First-principles data

We ran r2SCAN on Ga2Co3Fe3 (space group Pmmm, #47) and found that its V/N is 12 Å3/atom. When YSc2Ge (space group Pnma) is calculated with r2SCAN, the ΔHf is -0.6 eV/atom. When K4FeTe3 (space group P213) is calculated with r²SCAN+rVV10, the theoretical Eg (direct) is 1.74 eV. We ran r²SCAN+rVV10 on HfMg2As (space group Pbcm, #57) and found that its V/N is 21 Å3/atom. When Ta3Sb4 (space group C2/m, #12) is calculated with r²SCAN+rVV10, the density is 10.87 g/cm^3, the energy relative to the most stable decomposition products is 187 meV atom⁻¹, the atomisation energy per atom is 5.20 eV/atom and the density of states at the Fermi level is 0.46 per eV per atom. When NbTa2LaN6 (space group Cm, #8) is calculated with r2SCAN, the ΔHf is -1.3 eV/atom. When Fe2CaSrAs3P (space group Pm, #6) is calculated with r²SCAN with spin-orbit coupling, the mean spin-splitting energy ⟨ΔE⟩ at EF (r²SCAN) is 17 meV. We ran r²SCAN+U on Ni2SrO4 (space group P-1, #2) and found that its V/N is 12 Å3/atom. We ran r2SCAN on RhFe3NbHf (space group P6_3mc, #186) and found that its V/N is 15 Å3/atom. When Sn3PbTe4 (space group Pm-3m, #221) is calculated with HSE06 with spin-orbit coupling, the Eg (HSE06+SOC) is 0.00 eV. When Rh2Ru2Cr (space group Cmcm, #63) is calculated with PBEsol+DMFT at 600 K with a fixed double counting, paramagnetic, the Eg (DMFT, paramagnetic) is 0.0 eV, the mass enhancement m*/m from DFT+DMFT is 1.46, the γ per formula unit (DMFT) is 17.2 mJ/(mol K²), the instantaneous local moment (DFT+DMFT) is 2.39 μB and the long-lived local magnetic moment (DMFT) is 0.92 μB. We ran r²SCAN+rVV10 on Ge5Se4S (space group Pnma) and found that its ΔHf is -0.2 eV/atom. We ran r2SCAN on Sc2Au4ZnAl (space group P-3m1) and found that its modulus of rigidity (G) is 54.5 GPa and its Young modulus is 143 GPa. We ran r2SCAN on HfO2 (space group Pbcn, #60) and found that its density is 9.51 g/cm^3 and its atomisation energy per atom is 7.79 eV/atom. As measured, HfO2 (monoclinic, P21/c) has a cohesive energy of 7.81 eV per atom (atomization enthalpy at 298 K, thermochemical cycle). As measured, HfO2 (phase not stated) has a density of 10.108 g/cm³ (X-ray diffraction). We ran r²SCAN+rVV10 on CrIn2Te6 (space group P2_1/c, #14) and found that its maximum magnetic moment on an individual atom is 3.05 μB, its magnetization is 0.00 T and its energy gain of the FM state over the most stable alternative spin configuration is -70.3 meV per magnetic atom. When Co2Sb2O5 (space group C2/m, #12) is calculated with r²SCAN+U+rVV10, the theoretical Eg (direct) is 2.76 eV.